[r2SCAN+rVV10] AgVP2S6 (space group P1, #1): calculated density = 3.37 g/cm³, ΔE vs. competing phases = 5 meV per atom, cohesive energy of the solid = 3.89 eV/atom
[DFT (r2SCAN)] Sc2IrO6 (space group P42/mnm, #136): calculated density = 5.98 g/cm³, ΔE vs. competing phases = 47 meV per atom, cohesive energy of the solid = 6.00 eV/atom
[DFT (r2SCAN)] LiIr2O6 (space group P42/mnm, #136): calculated density = 8.73 g/cm³, ΔE vs. competing phases = 5 meV per atom, cohesive energy of the solid = 4.69 eV/atom, density of states at the Fermi level = 0.52 per eV per atom
[DFT (r2SCAN)] Sc2InS (space group R-3m, #166): calculated density = 4.70 g/cm³, ΔE vs. competing phases = 22 meV per atom, density of states at the Fermi level = 0.50 per eV per atom
[r2SCAN+rVV10] AgZn2InTe4 (space group I-4, #82): calculated density = 5.86 g/cm³, ΔE vs. competing phases = 7 meV per atom, cohesive energy of the solid = 2.82 eV/atom
[DFT (r2SCAN)] Zn3MnS4 (space group I-42m): calculated density = 3.91 g/cm³, ΔE vs. competing phases = 16 meV per atom, cohesive energy of the solid = 3.43 eV/atom
[r2SCAN+rVV10] K2ZnCr4O14·2H2O (space group P-1, #2): calculated density = 2.90 g/cm³, ΔE vs. competing phases = -1 meV per atom, cohesive energy of the solid = 4.45 eV/atom
[DFT (r2SCAN)] KMo3Te3 (space group P63/m, #176): calculated density = 6.15 g/cm³, ΔE vs. competing phases = -68 meV per atom, cohesive energy of the solid = 4.10 eV/atom
[DFT (r2SCAN)] AgCuZnGeTe4 (space group I-4, #82): calculated density = 5.91 g/cm³, ΔE vs. competing phases = 3 meV per atom, cohesive energy of the solid = 2.88 eV/atom
[r2SCAN+U+rVV10] Mg2VCl6 (space group C2/m, #12): calculated density = 2.62 g/cm³, ΔE vs. competing phases = 0 meV per atom
[DFT (r2SCAN)] LaHf3N4 (space group R-3m, #166): calculated density = 11.73 g/cm³, ΔE vs. competing phases = 21 meV per atom, cohesive energy of the solid = 7.11 eV/atom, density of states at the Fermi level = 0.25 per eV per atom
[DFT (r2SCAN)] alpha-Ta5Si3 (space group I4/mcm): calculated density = 13.00 g/cm³, ΔE vs. competing phases = -61 meV per atom, cohesive energy of the solid = 7.39 eV/atom, density of states at the Fermi level = 0.33 per eV per atom [experiment: density 13.06 g/cm³ (X-ray)]
[DFT (r2SCAN)] CsCl-type zirconium cobalt, spin-unpolarized: calculated density = 7.89 g/cm³, cohesive energy of the solid = 5.33 eV/atom, density of states at the Fermi level = 1.161 per eV per atom [experiment: ZrCo (Pm-3m): density 7.7 g/cm³]
[r2SCAN+rVV10] Ag2ZnSnS4 (AZTS) (space group I-42m, #121): calculated density = 4.86 g/cm³, ΔE vs. competing phases = 27 meV per atom, cohesive energy of the solid = 3.44 eV/atom [experiment: Ag2ZnSnS4 (pirquitasite, I-4): density 4.822 g/cm³ (X-ray density, natural mineral)]
[r2SCAN+rVV10] ZrSn (space group Fm-3m, #225): calculated density = 7.07 g/cm³, cohesive energy of the solid = 5.18 eV/atom, density of states at the Fermi level = 0.239 per eV per atom
[DFT (r2SCAN)] Ti2S3 (space group C2/m): calculated density = 3.65 g/cm³, ΔE vs. competing phases = 22 meV per atom, cohesive energy of the solid = 5.27 eV/atom, density of states at the Fermi level = 0.51 per eV per atom [experiment: Ti2S3 (phase not stated): density 3.56 g/cm³ (298 K)]
[DFT (r2SCAN)] Hf6Al7 (space group R-3m): calculated density = 8.89 g/cm³, ΔE vs. competing phases = -12 meV per atom, cohesive energy of the solid = 5.40 eV/atom, density of states at the Fermi level = 0.39 per eV per atom
[DFT (r2SCAN)] Fe5B3 (space group I4/mcm, #140): calculated density = 7.22 g/cm³, ΔE vs. competing phases = 12 meV per atom, cohesive energy of the solid = 5.48 eV/atom, density of states at the Fermi level = 0.46 per eV per atom
[DFT (r2SCAN)] Ni3B (trinickel boride) (space group Pnma, #62): calculated density = 8.48 g/cm³, ΔE vs. competing phases = -13 meV per atom, cohesive energy of the solid = 5.28 eV/atom, density of states at the Fermi level = 0.65 per eV per atom [experiment: density 8.17 g/cm³ (298 K)]
[DFT (r2SCAN)] KBPO4F (space group Cc, #9): calculated density = 2.64 g/cm³, ΔE vs. competing phases = -38 meV per atom, cohesive energy of the solid = 5.50 eV/atom
[DFT (r2SCAN)] ScAsO3 (space group R3m, #160): calculated density = 3.84 g/cm³, ΔE vs. competing phases = 29 meV per atom, cohesive energy of the solid = 5.62 eV/atom
[DFT (r2SCAN)] Li2Nd3In4 (space group Amm2, #38): calculated density = 6.34 g/cm³, ΔE vs. competing phases = -14 meV per atom, density of states at the Fermi level = 0.54 per eV per atom
[DFT (r2SCAN)] Rh2FeGe (space group I4/mmm): calculated density = 10.30 g/cm³, ΔE vs. competing phases = 9 meV per atom, cohesive energy of the solid = 5.26 eV/atom, density of states at the Fermi level = 0.26 per eV per atom
[DFT (r2SCAN)] TiPd3Pt4 (space group I4/mmm): calculated density = 15.74 g/cm³, ΔE vs. competing phases = 4 meV per atom, density of states at the Fermi level = 0.98 per eV per atom
[DFT (r2SCAN)] LiNbO3-type zinc tin trioxide: calculated density = 6.86 g/cm³, ΔE vs. competing phases = 32 meV per atom, cohesive energy of the solid = 4.39 eV/atom
[DFT (r2SCAN)] MoRu7 (space group P-6m2): calculated density = 12.15 g/cm³, ΔE vs. competing phases = -11 meV per atom, cohesive energy of the solid = 6.25 eV/atom, density of states at the Fermi level = 0.75 per eV per atom
[DFT (r2SCAN)] K2LiAlH6 (space group R-3m, #166): calculated density = 1.62 g/cm³, ΔE vs. competing phases = -21 meV per atom, cohesive energy of the solid = 2.46 eV/atom [experiment: density 1.571 g/cm³]
[DFT (r2SCAN)] half-Heusler ZrPdGe (space group F-43m): calculated density = 7.78 g/cm³, ΔE vs. competing phases = 98 meV per atom, cohesive energy of the solid = 5.41 eV/atom
[r2SCAN+rVV10] Ba3Bi2O6 (space group I4/mmm): calculated density = 7.34 g/cm³, ΔE vs. competing phases = 33 meV per atom, cohesive energy of the solid = 4.87 eV/atom
[DFT (r2SCAN)] CaGdO2 (space group I41/amd, #141): calculated density = 6.75 g/cm³, ΔE vs. competing phases = 118 meV per atom, cohesive energy of the solid = 5.99 eV/atom, density of states at the Fermi level = 0.29 per eV per atom
[DFT (r2SCAN)] Ba3SrN2F2 (space group Cm, #8): calculated density = 5.37 g/cm³, ΔE vs. competing phases = 3 meV per atom, cohesive energy of the solid = 4.39 eV/atom
[DFT (r2SCAN)] Co2MnGe (space group Pmn21, #31): calculated density = 8.26 g/cm³, ΔE vs. competing phases = 161 meV per atom, cohesive energy of the solid = 4.25 eV/atom, density of states at the Fermi level = 0.55 per eV per atom